Computed values

Task: estimate the r2SCAN+rVV10 result for amorphous Si47Y31Al22 oxide (remark: a learned potential made the glass).
Answer: harmonic specific heat at 500 K 0.759 kJ/(kg K) and harmonic specific heat at 600 K 0.799 kJ/(kg K)

Task: estimate the HSE06 result for a fluorine dopant on an oxygen site (FO) in O₀.₄₅₄₅Hf₀.₁₈₁₈Si₀.₁₈₁₈N₀.₁₈₁₈ glass (site average at EF = Ev, μ values from the F₂ and O₂ molecules) (remark: this method failed its lab check in oxides; a learned potential made the glass).
Answer: formation energy in charge state +1 -2.20 eV and formation energy in charge state -1 4.88 eV